Computed values

Calculations on the cubic SrMgLaIn(110) surface (space group F-43m, #216) (5.6 Å film) with HSE03 yield a calculated band gap of 0.00 eV. With WC, we obtain for rhombohedral Hf4Zr3Ti3CuRh (space group R3m, #160) a density of states within about 0.4 eV of the Fermi level of 1.223 states/eV per atom.